Simulation summary

clean (10-10) surface of AlN, C atom (bonded to H and 2 C; C-C 1.38 to 1.39 Å; one of 2 alike) of intact adsorbed pyridine, adsorbed at a surface density of 1.08 × 10¹⁴ per cm² by r²SCAN+rVV10 → d(C–H) 1.08 Å, vertical distance above the highest heavy atom of the adsorbate-free surface 4.0 Å
gas-phase reaction CH3CHCHN(CH3)CH3 → CH3N(CH3)CHCHCH2 + H by a collision-limit estimate on ωB97M(2)//PBE0-D3(BJ) with Lindemann falloff (remark: not checked against measurements) → log10 of the upper limit to the rate constant in s⁻¹ at 300 °C in 100 Pa of N₂ -15.6
the gas-phase dissociative electron attachment e⁻ + IrCp(CO)(CNMe) → Ir(CO)(CNMe)⁻ + Cp, CNMe: methyl isocyanide by ωB97M-V//ωB97X-D3(BJ) (remark: not checked against measurements; far from the other functionals) → minimum energy thermochemically required for the reaction at 0 K 2.71 eV
amorphous InGaZnO4 (cooled at 3 K/ps), O atom (bonded to 1 In, 1 Ga and 2 Zn; 3.69 Å from the defect) at an O vacancy holding one H (charge +1; as H on metal; the missing O was bonded to 1 In, 1 Ga and 1 Zn; nearest metals In at 1.7 Å, Ga at 2.1 Å, Zn at 2.2 Å, Zn at 2.8 Å and Ga at 3.0 Å) by DFT (r2SCAN) (remark: not checked against measurements; a learned potential made the glass; without the cell's charged background, about 0.2 eV higher per unit of positive charge; with the core hole its sign may differ) → initial-state oxygen 1s core-electron binding energy minus its mean value in the film without defects 0.20 eV, defect-induced initial-state shift in the O 1s binding energy of the same atom -0.13 eV
N on O's site in amorphous In-Ga-Zn oxide (In:Ga:Zn = 2:3:1), at an O site originally bonded to Ga at 1.87 Å, Ga at 2.04 Å, In at 2.26 Å, In at 2.41 Å by HSE06 (relaxed in HSE06) (remark: a learned potential made the glass; not checked against measurements, and a related check on crystals missed; one site in one model; may include the glass's own relaxation) → (+1/0) CTL below the CBM 1.28 eV, (0/-1) CTL below the CBM 1.27 eV, (+1/-1) CTL above the VBM 1.47 eV, (+1/0) CTL above the VBM 1.46 eV, (0/-1) CTL above the VBM 1.47 eV
amorphous MoO3 with 4.1 OH per nm² (a model of molybdenum's native oxide), inhibitor layer of acetic acid (bound by AcOH + OH* → C2H3O2* + H2O), 1.46 nm² cell, 0.7 molecules per nm² by r²SCAN+rVV10 (remark: one patch of a glass that a learned potential made) → highest occupied state of the slab referenced to the vacuum level -7.95 eV, LUMO energy of the slab relative to the vacuum level -5.62 eV
elementary step NiCl₂* + * → NiCl* + Cl* on NiSi₂(111) with Si termination by optB88-vdW//rev-vdW-DF2 (remark: this method puts whole depositions too far uphill) → reaction energy for separately adsorbed reactants and products -0.81 eV
clean C54 TiSi₂(001) surface, Mo atom (bonded to 2 O and 2 Cl, and to 2 Si and Ti of the surface) of intact adsorbed MoO2Cl2, adsorbed at a surface density of 0.64 × 10¹⁴ per cm² by r²SCAN ΔSCF on r²SCAN+rVV10 geometries (remark: its lab check passed, but had no case like this; the thin slab distorts; the surface is metastable, as it has a lower form; partly dissociated, with a bond stretched by over 18%; its calibration, in a metal, may not carry over; at best metastable, as a reacted form is lower; less sure for a transition metal in a compound) → molybdenum 3d5/2 electron binding energy below the Fermi level after calibration against a single experimental peak 228.40 eV
beta-Si₃N₄ in P6₃/m, complex formed by C substituting for Si and a N vacancy (CSi–VN), charge 0, spin 1/2, on the N site with 3 Si at a mean 1.73 Å, about Cs symmetry, nucleus: Si with 3 N at 1.76 to 1.79 Å, 3.34 Å from the atom with the most spin by hybrid DFT (HSE06) (remark: the isotropic part lacks core polarization) → weakest principal silicon-29 hyperfine coupling -18.4 MHz, ²⁹Si hyperfine parameter A2 (principal values ordered by magnitude) -18.5 MHz, ²⁹Si A-tensor eigenvalue of greatest magnitude -22.8 MHz
Si substituting for Sc at the Σ11 (113)[1-10] symmetric tilt grain boundary in L12 Al3Sc, 0.9 solute atoms per nm² by DFT (PBEsol) (remark: not checked against measurements) → energy of segregation from the same kind of site in bulk Al₃Sc to the most stable site (negative if bound) -1.17 eV
theta-Al2O3 in C2/m, Cl migration by the interstitial mechanism, path: the lowest for long-range travel along one line, charge -1 by hybrid DFT (HSE06) (remark: not checked against measurements) → minimum eigenvalue of ΔPij = Pij(saddle) − ⟨Pij(ground state)⟩, averaged over orientations, P being the elastic dipole tensor (positive for expansion) -16.8 eV, intermediate principal value of the saddle-point elastic dipole tensor relative to the orientation-averaged ground state (positive = expansive) -2.8 eV, largest principal value of the saddle-point elastic dipole tensor relative to the orientationally averaged ground-state dipole tensor (positive for lattice expansion) 16.1 eV
Al(CH₃CH(CH₂)CH₃)Cl on the Al-terminated RuAl(100) surface by rev-vdW-DF2 (remark: this method missed its lab check) → ΔE_form (ref. Al(s), CH₄(g), HCl(g), H₂(g)) 0.46 eV
substitutional Al at the Hf site in an amorphous HfO₂ stack between TaN(001) electrodes with 4.8 extra O/nm², mixed N/O site (1 N, 6 O), 2.7 Å from the electrode's outermost plane at interface 1, 8.0×10¹³ cm⁻² by LAK (remark: one site in one model; includes a wider rearrangement of the stack; not checked against measurements) → E_f at the electrode Fermi level, relative to fcc Al and hcp Hf 1.49 eV
o-HfO₂ in Pca2₁, Si substituting for Hf (SiHf), charge +1, spin 1/2, about C1 symmetry, nucleus: O with 3 Hf at 2.00 to 2.22 Å, 2.84 Å from the atom with the most spin by hybrid DFT (HSE06) (remark: the electron may be partly the host's own) → ¹⁷O A_iso -5.50 MHz, ¹⁷O anisotropic HFCC A_aniso (A∥ = A_iso + 2A_aniso) -4.74 MHz, ¹⁷O nuclear quadrupole coupling e²Qq/h 1.81 MHz, η_EFG 0.40, Voronoi atomic spin population ρ 0.026 electrons, spin-up minus spin-down s occupation in the atom's PAW sphere 0.001 electrons
CCCC* → CCC* + C* on the Ni-terminated δ-Ni₂Si(100) surface (b < a < c) by rev-vdW-DF2 (remark: not checked against measurements) → reaction energy for separately adsorbed reactants and products 0.84 eV
gaseous BH2(NHMe), name: (methylamino)borane by r²SCAN-D4//ωB97X-D3(BJ) (remark: this method's mean absolute error is over its lab check's limit) → vertical ionization energy 10.11 eV
amorphous WO₃ with 4.1 × 10¹⁴ OH/cm² (model of W native oxide), reaction O-H* + HfCl4 → O-HfCl3* + HCl at a full inhibitor layer of (dimethylamino)trimethylsilane (bound by SiMe3(NMe2) + H* → SiC3H9* + C2H7N; 2.7 per nm²), 1.46 nm² of surface per supercell by ωB97M-V//r²SCAN+rVV10 (remark: not checked against measurements; one patch of a glass that a learned potential made) → overall reaction energy, separated reactants to separated products 0.81 eV
substrate-free ZrO₂ film with a thickness of 5 cation layers, cut parallel to the (111) plane of the polar Pca21 crystal, polar axis along c, under +3% biaxial strain, clean surfaces by r²SCAN+rVV10 (remark: not checked against measurements) → in-plane normal stress of the equally strained bulk along the 7.39 Å lattice vector (positive in tension) 8.37 GPa, in-plane stress perpendicular to the 7.39 Å cell edge in the bulk crystal at the same strain (tensile positive) 8.00 GPa, magnitude of σxy in the identically strained bulk (x along the 7.39 Å cell edge, y in-plane) 1.00 GPa
free-standing 2H-MoSe₂ monolayer with Fe at the Mo site by dielectric-dependent range-separated hybrid r²SCAN (remark: such values missed their lab check) → (+2/+1) CTL above the VBM -0.08 eV, (+2/+1) CTL below the CBM 2.52 eV, defect level ε(+2/+1) with respect to the vacuum level -6.07 eV, (+1/0) CTL above the VBM 0.69 eV, (+1/0) CTL below the CBM 1.75 eV, defect level ε(+1/0) with respect to the vacuum level -5.30 eV
one adsorbed Mn atom on an Ag(111) substrate by DFT (PBEsol) (remark: the same calculation in r2SCAN+rVV10 missed its lab check on barriers) → minimum activation energy for surface diffusion by hopping 0.055 eV
W₃₆Si₅₄N₁₀ (amorphous), prepared by melt quenching, static atoms by PBEsol + Kubo-Greenwood (remark: the same calculation in r2SCAN missed its lab check on glasses; the true value may be far higher, owing to localization; such Si-rich glasses come out far too low; a learned potential made the glass) → residual resistivity 281 uOhm cm
reactant complex of the gas-phase insertion Pt(CH3)2(cod) + SiF2 → Pt(SiF2CH3)(CH3)(cod), singlet; cod: 1,5-cyclooctadiene by ωB97M-V//ωB97X-D3(BJ) (remark: not checked against measurements) → H(298 K) − ΣH(free reactants, 298 K) -45.9 kJ/mol
Pca2₁ ZrO₂ with 6.25% Sc on cation sites, compensated by vacancies on 1.56% of O sites, εxx = εyy = -1% referred to the polar phase's (111) plane, this phase's own lowest-energy orientation, one SQS realization, Zr₃₀Sc₂O₆₃ by r²SCAN+rVV10 → average Bader charge of Sc 2.11 e, average Bader charge of Zr 2.69 e, average Bader charge of O -1.35 e
Nb₄N₃ in I4/mmm, vacancy-mediated Ru diffusion, substitutional on the Nb site, paired with V_Nb by DFT (r2SCAN) (remark: not checked against measurements) → solute–vacancy binding enthalpy at 0 K (positive when the pair is bound) 0.11 eV
MoN in Pnma by optB86b-vdW on r²SCAN geometries → E_form -0.59 eV per atom [measured: MoN (phase not stated): formation enthalpy = -70 kJ/mol]
gas-phase dissociative electron attachment e⁻ + MoCl2(OMe) → MoCl2⁻ + OCH3 by CCSD(T)//ωB97X-D3(BJ) (remark: not checked against measurements) → minimum energy thermochemically required for the reaction at 0 K 1.50 eV
Ruddlesden-Popper Sr₄Ti₃O₁₀ supercell (2 f.u.) containing 1 La on the Sr sublattice and 1 Al on the Ti sublattice, lowest arrangement found, stress-free, space group C2, the ideal Ruddlesden-Popper cell's axes a ≤ b by DFT-LDA (remark: not checked against measurements) → unit-cell edge length a 3.820 Å, length of lattice vector b 3.821 Å, unit cell parameter c 27.802 Å, volume per f.u. 202.89 Å³, mean metal–anion–metal bridging angle between octahedra 172.1 °
initially bare (10-10) surface of wurtzite ZnO after O→S exchange of 8.9 per nm², periodic surface cell, 1.34 nm² in area by r²SCAN+rVV10 (remark: a rebuilt layer, which a real surface needn't reach) → average Bader charge of added S bonded to 4 Zn, at least one of which lies more than 0.6 Å above it -0.97 e, ⟨d(S–Zn)⟩ for added S with 4-fold Zn coordination and at least one bonded Zn more than 0.6 Å above it 2.359 Å
wurtzite ZnO:La with 12.5% cation-site substitution and 6.25% of cation sites vacant for charge compensation, fully relaxed Zn₃₉La₆O₄₈ supercell, one special quasi-random structure by hybrid DFT (HSE06) (remark: the same calculation in r2SCAN+rVV10 missed its lab check) → εxx^∞ (x ⊥ c) 3.73, high-frequency relative permittivity ε∞ along c 3.79
gaseous GaCl2(NH3), name: amminedichlorogallium by binary-encounter-Bethe (BEB) theory on Hartree-Fock orbitals with an ωB97M-V threshold (remark: not checked against measurements) → total electron impact ionisation cross-section at 8 eV 0.00142 Å², total electron impact ionisation cross-section at 10 eV 0.273 Å², total electron impact ionisation cross-section at 12 eV 0.595 Å², total electron impact ionisation cross-section at 15 eV 2.32 Å², total electron impact ionisation cross-section at 20 eV 5.09 Å², total electron impact ionisation cross-section at 30 eV 8.82 Å²
GaAs in F-43m, isobaric, 8 GPa hydrostatic pressure by DFT (PBEsol) → lattice parameter along the a axis 5.488 Å [measured: GaAs (F-43m) at ambient pressure: a = 5.64 Å (298 K)]
zincblende CdS, Ta substituting for Cd (TaCd), using elemental reference phases for the atomic chemical potentials by r²SCAN with HSE06 band edges (remark: an unsure finite-size correction; not checked against measurements) → defect formation energy at mid-gap 0.29 eV, q minimizing the formation energy E_f(q) at EF = Eg/2 above the VBM 3 e